rev-vdW-DF2 gives Al(N(CH3)3) adsorbed on Al-terminated θ-CuAl2(001) a nearest-neighbour distance from adsorbate Al to surface Al of 2.65 angstrom, a smallest bond length between Al of the adsorbate and Cu of the surface of 2.72 angstrom, a d(Al–N) in the adsorbate of 2.14 angstrom and a d(C–N) in the adsorbate of 1.48 angstrom. rev-vdW-DF2 gives Al(C2H5)2(MeCp) adsorbed on Al/Sc-terminated Al3Sc(111) a nearest-neighbour distance from adsorbate Al to surface Al of 2.82 angstrom, a smallest bond length between Al of the adsorbate and Sc of the surface of 2.99 angstrom, a smallest bond length between C of the adsorbate and Sc of the surface of 2.50 angstrom, a smallest bond length between H of the adsorbate and Sc of the surface of 2.19 angstrom, a d_max(Al-C) within the adsorbate of 2.27 angstrom and a maximum C-C bond length within the adsorbate of 1.54 angstrom.